According to r²SCAN+D3(BJ), Ge6 Nb2 Ta1 [C222] (remark: doubtful: it includes the strain energy of another functional's geometry) has a formation energy of -0.33 eV/atom.
At the rev-vdW-DF2 level, the Se_As defect in Ag4 As2 Ba1 [P42/mnm] (1-in-8 replacement) shows a mean density of states in a window of roughly ±0.4 eV centred on EF of 0.246 states/eV per atom.